DFT results

When W on Hf's site in HfO2 in Pca21 (in its lowest form at each charge) is calculated with hybrid DFT (HSE06) (remark: the supercell may bias an open shell's anisotropy; not checked against measurements), the ∂E^f/∂ε_biax, (001) plane, tensile ε > 0, q = +1, EF = VBM is 84 meV/% and the formation energy change per unit tensile strain under [100] uniaxial stress, q = +1, EF at the valence band maximum is 4 meV/%.
When the Ni_{i} defect in alpha-aluminium oxide (most favourable atomic arrangement for each defect charge) is calculated with hybrid DFT (HSE06) (remark: the supercell may bias an open shell's anisotropy; not checked against measurements), the ∂E^f/∂ε_biax, (001) plane, tensile ε > 0, q = +1, EF = VBM is -92 meV/%, the strain derivative of the defect formation energy for uniaxial stress along [100] (tensile strain positive), charge state +1, EF at the VBM, minimum over defect orientations is -56 meV/% and the max ∂E_form/∂ε for [100] uniaxial stress, tension positive, maximum taken over orientations, charge state q = +1, εF = VBM is -18 meV/%.
When the Tc_{Si} defect in α-quartz silicon(IV) oxide in P3221, No. 154 (most favourable atomic arrangement for each defect charge) is calculated with DFT (r2SCAN) (remark: the supercell may bias an open shell's anisotropy; not checked against measurements), the ∂E^f/∂ε_biax, (001) plane, tensile ε > 0, q = +1, EF = VBM is -5 meV/%, the strain derivative of the defect formation energy for uniaxial stress along [100] (tensile strain positive), charge state +1, EF at the VBM, minimum over defect orientations is -10 meV/% and the max ∂E_form/∂ε for [100] uniaxial stress, tension positive, maximum taken over orientations, charge state q = +1, εF = VBM is 13 meV/%.